DFT results

| compound | space group | method | result |
|---|---|---|---|
| CrTeI | Pmmn | r2SCAN+rVV10 | Drude plasma energy ħΩ_p 1.19 eV; rms band velocity at the Fermi level 3.15 ×10⁵ m/s; λ × ρ_0 133 ×10⁻¹⁶ Ω m²; min. plasma freq. 0.37 eV; ω_p,max 1.82 eV; ρ_0λ along the best axis 60.2 ×10⁻¹⁶ Ω m² |
| C13H10Cl2N2O | C2/c | r2SCAN+rVV10 | atomic volume 10.5 Å³ per atom |